At the HSE06 level, Li2CuNbS4 (I-4) shows a theoretical band-gap energy of 2.12 eV.
According to HSE06, Ba2CuHgO4 (P4/mmm) has a theoretical band-gap energy of 1.58 eV.
According to DD-r²SCANH with spin-orbit coupling, SrO (Pa-3) has a theoretical band-gap energy of 5.60 eV. Experimentally, SrO (Fm-3m) has a band gap of 5.8 eV.
According to r²SCAN+rVV10, Cu2HgBeO5 (P1) has a theoretical band-gap energy of 0.57 eV.